Simulation summary

Task: estimate the r²SCAN result for Ga₂Rh₃Sc₂ [C2/m].
Answer: bare conduction-electron plasma energy E_p 3.64 eV, lowest of the three principal unscreened plasma energies 3.26 eV, lowest plasmon energy ħω_pl 12.55 eV, fraction of incident sunlight absorbed by an opaque specimen 48 %, fraction of daylight transmitted by a 10-nm-thick film 29 % and hyperbolic window width 0.00 eV

Q: What does r²SCAN give for InCoY₂ [P4/mmm]?
A: The bare conduction-electron plasma energy E_p is 3.91 eV, the lowest of the three principal unscreened plasma energies is 2.96 eV, the lowest plasmon energy ħω_pl is 12.53 eV, the fraction of incident sunlight absorbed by an opaque specimen is 49 %, the fraction of daylight transmitted by a 10-nm-thick film is 25 % and the hyperbolic window width is 0.00 eV.